W₃TeO₁₂ (Pmm2) by r²SCAN → formation energy per atom -1.93 eV/atom
HfSr₂GeO₆ (Fm-3m) by r²SCAN → formation energy per atom -3.08 eV/atom
GaInTe₂ (P6₃mc) by r2SCAN+rVV10 (remark: doubtful: it includes the strain energy of another functional's geometry) → formation energy per atom -0.40 eV/atom
CdHgSSe (R3m) by GGA-PBEsol → formation energy per atom -0.39 eV/atom
TaBiPb₂O₆ (P4/mmm) by GGA-PBEsol → formation energy per atom -1.56 eV/atom
Co₃HfSi₄ (Pm) by MACE-MPA-0 (machine-learned potential) → formation energy per atom -0.48 eV/atom
ZrGeSi (C2/c) by GGA-PBEsol → formation energy per atom -0.64 eV/atom
WMo2VS8 (Pmm2) by PET-OMat-S (machine-learned potential) (remark: doubtful: it includes the strain energy of another functional's geometry) → formation energy per atom -0.86 eV/atom
Sn₃TiSe₈ (R-3m) by r²SCAN → formation energy per atom -0.59 eV/atom
SnMoS4 (P3m1) by rSCAN (remark: doubtful: it includes the strain energy of another functional's geometry) → formation energy per atom -0.50 eV/atom
Hg₂LiNaTe₂ (P-3m1) by GGA-PBE → formation energy per atom -0.34 eV/atom
Y4As2S3 (P-6m2) by TPSS (remark: doubtful: it includes the strain energy of another functional's geometry) → formation energy per atom -1.72 eV/atom